Compound & Symmetry & Method & Volume [Å³/atom] \\
\hline
CmVO4 & I41/amd, no. 141 & r²SCAN & 14.2 \\